## In<sub>2</sub>O<sub>3</sub> in the amorphous state, O atom (bonded to 4 In; 2.46 Å from the defect) at an O vacancy holding two H (charge 0; as two H on metals; the missing O was bonded to 4 In; nearest metals In at 2.1 Å, In at 2.2 Å, In at 2.4 Å, In at 2.9 Å and In at 3.9 Å)
LAK on r2SCAN geometries results
remark: such values missed their lab check; a learned potential made the glass
quadrupole coupling C_Q of ¹⁷O: 1.79 MHz

## amorphous multicomponent oxide with In, Ga and Zn cations in a mole ratio of 2:1:3, O atom (bonded to 1 In and 3 Zn; 3.61 Å from the defect) at an O vacancy holding one H (charge -1; as H on metal; the missing O was bonded to 1 In and 3 Zn; nearest metals Zn at 2.0 Å, Zn at 2.2 Å, In at 2.2 Å, Zn at 2.4 Å and Zn at 3.2 Å)
r²SCAN results
remark: such values missed their lab check; a learned potential made the glass; it may ionize in a larger cell; metals trap two of the electrons, and in HSE06 such forms are almost never as stable as charge +1
quadrupole coupling C_Q of ¹⁷O: -1.29 MHz
field-gradient asymmetry η: 0.26

## amorphous multicomponent oxide with In, Ga and Zn cations in a mole ratio of 3:2:1, O atom (bonded to 2 In and 1 Ga; 3.61 Å from the defect) at an O vacancy (charge +2; the missing O was bonded to 3 In; nearest metals In at 2.0 Å, In at 2.3 Å, In at 2.4 Å, Ga at 3.1 Å and Ga at 3.4 Å)
HSE06 on r2SCAN geometries results
remark: such values missed their lab check; a learned potential made the glass
quadrupole coupling C_Q of ¹⁷O: 5.73 MHz

## a-InGaZnO<sub>4</sub> at a low density of 5.24 g/cm³, O atom (bonded to 3 In; to 4 In without the defect; 3.60 Å from the defect) at an O vacancy with one H 4.2 Å away (charge -1; as H on metal; the missing O was bonded to 2 In and 1 Zn; the metals nearest to the vacant site are In at 1.6 Å, In at 1.8 Å, Zn at 2.2 Å, Zn at 2.6 Å and In at 3.4 Å)
r²SCAN results
remark: such values missed their lab check; a learned potential made the glass; metals trap two of the electrons, and in HSE06 such forms are almost never as stable as charge +1
quadrupole coupling C_Q of ¹⁷O: 4.84 MHz
field-gradient asymmetry η: 0.44